Tl2CdCl4 (Pbam); r2SCAN+rVV10; first-neighbor distance r(Cd–Cl) 2.58 Å; first-neighbor distance r(Tl–Cl) 3.12 Å
trigonal AgCuF6Ni (P-31c); r2SCAN+U; first-neighbor distance r(Cu–F) 1.93 Å; first-neighbor distance r(Ni–F) 2.01 Å; first-neighbor distance r(Ag–F) 2.34 Å
C26H34N8NiO6S2 (P-1); r2SCAN+rVV10; first-neighbor distance r(N–H) 1.06 Å; first-neighbor distance r(H–C) 1.08 Å; first-neighbor distance r(N–C) 1.18 Å; first-neighbor distance r(N–O) 1.24 Å; first-neighbor distance r(C–O) 1.29 Å; smallest carbon–carbon separation d_min 1.37 Å
Sc4Zr2Sn3N3 (C2/c); r2SCAN; first-neighbor distance r(Sc–N) 2.23 Å; first-neighbor distance r(Zr–N) 2.24 Å; first-neighbor distance r(Sc–Sn) 3.08 Å
trigonal Ag2Pd3Pt4 (P3m1); r2SCAN; first-neighbor distance r(Pt–Ag) 2.71 Å; smallest silver–silver separation d_min 2.75 Å; smallest palladium–palladium separation d_min 2.75 Å; smallest platinum–platinum separation d_min 2.75 Å
cubic AlNiRhSc (F-43m); r2SCAN; first-neighbor distance r(Ni–Al) 2.65 Å; first-neighbor distance r(Sc–Ni) 2.65 Å; first-neighbor distance r(Sc–Rh) 2.65 Å
orthorhombic Ag2GeTe3 (Cmc21); r2SCAN+rVV10; first-neighbor distance r(Ge–Te) 2.56 Å; first-neighbor distance r(Ag–Te) 2.75 Å
BaPtSn2Si (I4mm); r2SCAN; first-neighbor distance r(Pt–Si) 2.36 Å; first-neighbor distance r(Pt–Sn) 2.73 Å; first-neighbor distance r(Ba–Si) 3.49 Å
tetragonal AlMoV2 (P42/mmc); r2SCAN; smallest vanadium–vanadium separation d_min 2.40 Å; smallest molybdenum–molybdenum separation d_min 2.45 Å; first-neighbor distance r(V–Al) 2.69 Å
rhombohedral C2CaO6Pd (R-3); r2SCAN; first-neighbor distance r(C–O) 1.29 Å; first-neighbor distance r(Pd–O) 2.24 Å; first-neighbor distance r(Ca–O) 2.35 Å
monoclinic Cl5CsCuLa (C2/c); r2SCAN+rVV10; first-neighbor distance r(Cu–Cl) 2.32 Å; first-neighbor distance r(La–Cl) 2.76 Å; first-neighbor distance r(Cs–Cl) 3.30 Å
orthorhombic Ga2GeLi2S6 (Fdd2); r2SCAN; first-neighbor distance r(Ge–S) 2.21 Å; first-neighbor distance r(Ga–S) 2.23 Å; first-neighbor distance r(Li–S) 2.50 Å
orthorhombic Al2Mg3 (Cmmm); r2SCAN; smallest aluminum–aluminum separation d_min 2.70 Å; first-neighbor distance r(Mg–Al) 2.87 Å
trigonal Cl6CoNaSc (P-31c); r2SCAN+U; first-neighbor distance r(Co–Cl) 2.46 Å; first-neighbor distance r(Sc–Cl) 2.49 Å; first-neighbor distance r(Na–Cl) 2.82 Å
tetragonal Ag4SbSe5 (I4/m); r2SCAN; first-neighbor distance r(Ag–Se) 2.71 Å; first-neighbor distance r(Sb–Se) 2.76 Å
monoclinic La6PS5 (C2/m); r2SCAN+rVV10; first-neighbor distance r(La–P) 2.92 Å; first-neighbor distance r(La–S) 2.95 Å
KAcCuO3 (C2/m); r2SCAN; first-neighbor distance r(Cu–O) 1.92 Å; first-neighbor distance r(Ac–O) 2.52 Å; first-neighbor distance r(K–O) 2.76 Å
tetragonal Ga2NiRhY (P4/nmm); r2SCAN; first-neighbor distance r(Ni–Ga) 2.32 Å; first-neighbor distance r(Rh–Ga) 2.47 Å; first-neighbor distance r(Y–Rh) 3.13 Å
cubic F6GaNaTl2 (Fm-3m); r2SCAN; first-neighbor distance r(Ga–F) 1.90 Å; first-neighbor distance r(Na–F) 2.30 Å; first-neighbor distance r(Tl–F) 2.98 Å
tetragonal Cl3ILa4O4 (P4mm); r2SCAN+rVV10; first-neighbor distance r(La–O) 2.37 Å; first-neighbor distance r(La–Cl) 3.09 Å; first-neighbor distance r(La–I) 3.46 Å
tetragonal AcF8Li2Pu (I-4); r2SCAN+U; first-neighbor distance r(Li–F) 1.90 Å; first-neighbor distance r(Pu–F) 2.37 Å; first-neighbor distance r(Ac–F) 2.48 Å
cubic AuLaPt4 (F-43m); r2SCAN; smallest platinum–platinum separation d_min 2.68 Å; first-neighbor distance r(Pt–Au) 3.16 Å; first-neighbor distance r(La–Pt) 3.17 Å
NpOS (P4/nmm); r2SCAN; first-neighbor distance r(Np–O) 2.32 Å; first-neighbor distance r(Np–S) 2.93 Å
K3LaTb2Se6 (C2/m); r2SCAN+rVV10; first-neighbor distance r(Tb–Se) 2.90 Å; first-neighbor distance r(La–Se) 3.00 Å; first-neighbor distance r(K–Se) 3.23 Å
Ca4InGa3 (Pmm2); r2SCAN; smallest gallium–gallium separation d_min 2.73 Å; first-neighbor distance r(In–Ga) 2.80 Å; first-neighbor distance r(Ca–Ga) 3.16 Å; first-neighbor distance r(Ca–In) 3.20 Å
orthorhombic AuIn4PtY2 (Amm2); r2SCAN; first-neighbor distance r(Pt–In) 2.76 Å; first-neighbor distance r(Au–In) 2.80 Å; first-neighbor distance r(Y–Pt) 3.03 Å; first-neighbor distance r(Y–Au) 3.06 Å
triclinic Cs2O14Pu3Te2 (P-1); r2SCAN; first-neighbor distance r(Pu–O) 1.77 Å; first-neighbor distance r(Te–O) 1.85 Å; first-neighbor distance r(Cs–O) 3.03 Å
MgPd2Sn (Fm-3m); r2SCAN; first-neighbor distance r(Mg–Pd) 2.79 Å; first-neighbor distance r(Pd–Sn) 2.79 Å
Ba4Au3In (Pmm2); r2SCAN; first-neighbor distance r(Au–In) 2.99 Å; smallest gold–gold separation d_min 3.11 Å; first-neighbor distance r(Ba–Au) 3.37 Å
tetragonal AgLaY2 (P4/mmm); r2SCAN; first-neighbor distance r(Y–Ag) 3.15 Å; first-neighbor distance r(La–Y) 3.67 Å
monoclinic Ge5Pt2 (C2/c); r2SCAN; first-neighbor distance r(Pt–Ge) 2.50 Å
tetragonal FeGa8Tb2 (P4/mmm); r2SCAN; first-neighbor distance r(Fe–Ga) 2.48 Å; smallest gallium–gallium separation d_min 2.60 Å; first-neighbor distance r(Tb–Ga) 2.98 Å